Calculated properties

MoS2Te2V [P3m1, #156] (uniaxial strain ∥ [1-100]: +1.5%) was studied in rVV10, where its density of states within about 0.2 eV of the Fermi level equals 0.304 states/eV per atom, its spin polarisation near the Fermi level equals -57.72 % and its largest spin moment on one atom equals 0.668 μB.

W3Mo [C2/m] (R-3m order) was studied in PBEsol, where its calculated band gap equals 0.00 eV.

fluorite CdF2 [Fm-3m] (-1.2% biaxial strain in the (001) plane) was studied in MACE-MPA-0 (machine-learned potential), where its energy relative to the unstrained cell equals 2.027 meV/atom and its mean in-plane stress, positive in tension equals -1.965 GPa.

Within PBEsol, GaN3Y2 [I4/mmm, #139] is found to have a lowest optical phonon at the zone centre (negative if imaginary) of -250.8 cm⁻¹.